Simulation summary

Compound  Space group  Method  Result
monoclinic Ce2Tc3Cu  C2/m  r²SCAN  D(E_F) 1.03 per eV per atom
monoclinic Sr3InO  C2/m  r2SCAN+rVV10  free-carrier plasma energy without interband screening 2.43 eV; smallest principal Drude plasma energy ħω_p 1.64 eV; lowest plasmon energy 6.01 eV; −ε′/ε″ (633 nm) 0.39; absorptance averaged over the solar spectrum in the opaque limit 48 %; daylight transmittance of a 10 nm film 58 %
orthorhombic Tl2BaCeCl8  Pmmm  r2SCAN+rVV10  DOS effective mass m_d* of the conduction band 20 m0; effective density of states in the conduction band at room temperature 2.2e+21 cm^-3; energy difference between the first and second conduction bands 0.00 eV; hole mass 1.1 m0; hole density-of-states effective mass 1.1 m0; effective density of states in the valence band at room temperature 2.9e+19 cm^-3
tetragonal La2Pd4Ge3Bi  P-4m2  r²SCAN  mean Bader atomic volume of lanthanum 22.4 Å^3; mean Bader atomic volume of palladium 20.8 Å^3; mean Bader atomic volume of germanium 18.7 Å^3; mean Bader atomic volume of bismuth 24.4 Å^3